DFT results

Task: estimate the PBEsol+DMFT result for Cs₂NaTiF₆ (Fm-3m, no. 225).
Answer: largest lasting moment of a d shell in the paramagnet 0.975 μB and largest instantaneous moment of a d shell 1.210 μB

Q: What does r²SCAN+rVV10 give for Fe at the Ni position (Fe_Ni) (next to 6 Co and 6 Ni) in Co₂Pt₂Ni₃ (R-3m, no. 166) (16.7% Fe doping)?
A: The density of states within about 0.4 eV of the Fermi level is 0.956 states/eV per atom, the spin polarisation near the Fermi level is -67.62 %, the net spin moment of the cell is 15.68 μB and the largest spin moment on one atom is 2.984 μB.

Q: What does HSE06 give for a neutral Sn vacancy (next to 2 Ca, 2 Mg and 8 Sn) in CaMgSn6 (P4/mmm) (32-atom cell, from the pure elements) (remark: doubtful: it includes the strain energy of another functional's geometry)?
A: The defect formation energy is 0.39 eV.

Task: estimate the PBEsol result for the Mn₂TiS₄(010) surface (C2/m, no. 12) (t_film = 6.6 Å).
Answer: net moment 1.04 μB per atom

Task: estimate the PET-MAD-S 1.6 (machine-learned potential) result for the MgLa₂Al(110) surface (P4/mmm, no. 123) (t_film = 5.3 Å).
Answer: surface energy 0.88 J/m²

Q: What does r2SCAN give for the LaYCu₂(110) surface (Fm-3m, no. 225) (t_film = 5.0 Å)?
A: The work function is 2.79 eV.

Task: estimate the HSE06 result for the GdRhSi(110) surface (Pnma, no. 62) (t_film = 7.3 Å).
Answer: net moment 2.57 μB per atom

Task: estimate the r2SCAN result for a (100) surface slab of CaInN (roughly 11 angstroms thick, using the ordered phase's crystallographic axes, outermost indium atoms replaced by thallium).
Answer: work function 3.25 eV

Q: What does vdW-DF-cx give for the Sc₂ZrIn(100) surface (I4/mmm, no. 139) (t_film = 6.6 Å) (remark: doubtful: it includes the strain energy of another functional's geometry)?
A: The surface energy is 1.60 J/m².

Q: What does LDA give for an isolated sheet of MoTe₂ (P-6m2, no. 187) (1-layer)?
A: The hole mass (harmonic mean over directions) is 0.666 m_e.

Task: estimate the PBEsol result for N at the O position (N_O) in Ba₂YAuO₆ (Fm-3m, no. 225) (substituted fraction x = 1/24) (remark: doubtful).
Answer: calculated widest gap near the Fermi level 0.818 eV

Task: estimate the LDA result for the In₂BP₃(100) surface (I-4m2, no. 119) (t_film = 7.5 Å) (remark: doubtful: it includes the strain energy of another functional's geometry).
Answer: surface energy 0.70 J/m²

Q: What does mBEEF give for the AgAuSn(110) surface (F-43m, no. 216) (t_film = 9.0 Å) (remark: doubtful: it includes the strain energy of another functional's geometry)?
A: The surface energy is 0.63 J/m².

Task: estimate the r2SCAN result for the Heusler UNi₂Sn(110) surface (t_film = 4.5 Å).
Answer: density of states within about 0.2 eV of the Fermi level 1.103 states/eV per atom, spin polarisation near the Fermi level 37.57 % and largest spin moment on one atom 2.354 μB

Task: estimate the HSE06 result for GaSi2GeC3N (Pm).
Answer: transverse speed of sound in a polycrystal 5.936 km/s and elastic Debye temperature 880.0 K

Task: estimate the r2SCAN result for GaAl3PSb3 (R3m).
Answer: density of states within about 0.2 eV of the Fermi level 0.029 states/eV per atom

Q: What does MACE-MPA-0 (machine-learned potential) give for the SrIrIn₂(001) surface (Cmcm, no. 63) (t_film = 12.1 Å)?
A: The surface energy is 0.75 J/m².

Q: What does PET-OMat-S (machine-learned potential) give for BaCu₂Al (P6₃/mmc, no. 194)?
A: The shear modulus (Hill average) is 19.64 GPa, the Young's modulus (Hill average) is 51.62 GPa, the elastic constant C11 is 103.1 GPa, the elastic constant C12 is 37.95 GPa, the elastic constant C13 is 17.83 GPa and the elastic constant C33 is 74.41 GPa.

Task: estimate the r2SCAN result for ordered GaP₀.₈₇₅As₀.₁₂₅ (R3, no. 146).
Answer: lattice constant a 9.511 Å and lattice constant c 11.64 Å

Task: estimate the r2SCAN result for Li₅AgV₂S₆Se₂ (Cm, no. 8).
Answer: volume 26.6 Å³ per atom

Q: What does OFR2 give for ZrRhAs (Pnma, no. 62) (remark: doubtful: it includes the strain energy of another functional's geometry)?
A: The energy of formation is -1.10 eV per atom.

Q: What does HSE06 give for Ga at the Sn position (Ga_Sn) in AgSn₂ (I4/mmm, no. 139) (substituted fraction x = 1/18)?
A: The substitution energy is 0.05 eV.

Q: What does CAM-B3LYP give for a neutral Ni vacancy in Ti2PtNiGe2 (P-4m2) (24-atom cell)?
A: The calculated widest gap near the Fermi level is 2.464 eV and the calculated gap between filled and empty levels is 2.464 eV.

Q: What does HSE06 give for the Sr₅AgZn₄(101) surface (P4/mmm, no. 123) (t_film = 14.9 Å) (remark: doubtful: it includes the strain energy of another functional's geometry)?
A: The surface energy is 0.67 J/m².